Sb₃AsN₄, free-standing 2D crystal | DFT (PBE) (remark: doubtful) | ionization energy 4.8 eV
R8 Si(101̄0) surface (R3̄), slab thickness 8.9 Å, H-passivated | DFT (PBE) | ionization energy 4.7 eV
GaAl2NAs2 (Imm2), (100) surface, 5.7 Å film | DFT (PBE) | ionization energy 5.2 eV
Co2SbAsS2 (P21), (001) surface, 11.5 Å film | DFT (PBE) | ionization energy 4.8 eV
cubic AlP(110) surface, d_slab = 9.7 Å | HSE06@PBE | ionization energy 6.2 eV
LiBeP (P4/nmm), (100) surface, 7.2 Å film | PBE+D3(BJ) | ionization energy 4.3 eV
quartz (SiO₂) (P3₂21), (0001) surface plane, d_slab = 16.3 Å | PBE+D3(BJ) | ionization energy 8.1 eV [observed: SiO2 (amorphous): ionisation energy = 9.4 eV]
rock-salt NaBr(001) surface (Fm3̄m), d_slab = 14.8 Å | HSE06@PBE | ionization energy 7.2 eV
rhombohedral LiNbO₃(112̄0) surface (R3c), d_slab = 7.8 Å | DFT (PBE) | ionization energy 7.2 eV
AlBN₂(112̄0) surface (R3m), d_slab = 8.5 Å | HSE06@PBE | ionization energy 6.0 eV
ZnPTe₃ (C2/m), free-standing 2D crystal, 2 layers thick | PBE+D3(BJ) | ionization energy 4.8 eV
K2S (Fm-3m), (111) surface, 17.2 Å film | DFT (PBE) | ionization energy 3.2 eV
HfTiO₄(100) surface (C2/m), d_slab = 15.2 Å | DFT (PBEsol) | ionization energy 6.0 eV
Al5InP6 (Cm), (010) surface, 11.7 Å film | DFT (PBEsol) | ionization energy 5.7 eV
Pb₃SSeTe(100) surface (I4mm), d_slab = 8.7 Å | HSE06@PBE | ionization energy 4.9 eV
TiO2 (Pnma), (010) surface, 7.5 Å film | DFT (PBE) | ionization energy 7.7 eV [observed: TiO2 (phase not stated): ionisation energy = 7.3 eV]
Cd₂SSe(112̄0) surface (P3m1), d_slab = 8.4 Å | DFT (PBEsol) | ionization energy 6.0 eV
2H-SiC(101̄0) surface (P6₃mc), slab thickness 13.3 Å, H-passivated | DFT (PBEsol) | ionization energy 4.9 eV
PbFCl-type ZrOS(100) surface, d_slab = 3.6 Å | DFT (LDA) | ionization energy 6.7 eV
In₃P₂Sb(010) surface (Imm2), d_slab = 12.9 Å | DFT (r2SCAN) | ionization energy 4.8 eV
TiSn2S6, sheet | WC | ionization energy 6.3 eV
Mg₂SnO₄(100) surface (Pbam), d_slab = 13.0 Å | PBEsol+D3 | ionization energy 6.4 eV
SnSi₂Ge₃(010) surface (Imm2), slab thickness 18.2 Å, H-passivated | DFT (PBE) | ionization energy 4.2 eV
LiMnPO₄(100) surface (I4̄), d_slab = 12.1 Å | DFT (PBEsol) | ionization energy 5.5 eV